Calculated properties

Formula & Symmetry & Method & Remark & Result & expt. \\
\hline
NbW$_{2}$CN$_{2}$ & P3m1 & SevenNet-0 (machine-learned potential) & - & atomic volume 10.8 Å3/atom & - \\
chromium tungsten antimonide Cr$_{3}$WSb$_{4}$ & P2/m & GGA-PBEsol & - & atomic volume 19.7 Å3/atom & - \\
B4N3P & Imm2 & GFN1-xTB (tight binding) & doubtful & effective mass of electrons 0.74 mₑ & - \\
alpha-V$_{2}$O$_{5}$ & - & r2SCAN+D3(BJ)-ATM & - & K$_{0}$ 76 GPa & bulk modulus = 50 GPa \\